DFT results

[r²SCAN] rearranged form of amorphous InGaZnO4 with OH, then modified (OH replaced by F: 3.4 per nm²), recoil ejection of InF from the surface, kick along the outward normal to the group InF as a whole, which has 4 In-O and 1 In-F bonds to the surface and whose In lies 1.99 Å below the highest atom, 1.16 nm² cell at 0 K (remark: a learned potential made the glass): mean In–O anchoring bond length, pre-kick = 2.21 angstrom, In–F bond length to the surface before the recoil = 2.19 angstrom, intragroup In-F bond length before the kick = 2.01 angstrom, net Bader (AIM) charge on the group in the pre-recoil state = 1.27 e, initial Bader charge of the In recoil atom = 2.01 e, mean Bader charge ⟨q_F⟩ of its bonding partners before the recoil = -0.74 e